Calculated properties

amorphous InGaZnO4 of low density (5.53 g/cm³), In atom (neighbours O at 2.07, 2.08, 2.16 and 2.17 Å; nearest metal Zn at 3.09 Å; 1.92 Å from the defect) at an O vacancy (charge +1; the missing O was bonded to 2 In and 1 Ga; nearest metals Ga at 1.9 Å, In at 1.9 Å, In at 2.5 Å, Zn at 3.2 Å and In at 3.5 Å)
functional: HSE06 on r2SCAN geometries
remark: a learned potential made the glass; this form is never the stable one in HSE06
local s spin magnetization inside the PAW sphere: 0.037 electrons
l = 1 projected spin population in the atom's PAW augmentation sphere: 0.047 electrons
l = 2 spin population in the atom's PAW augmentation sphere: 0.014 electrons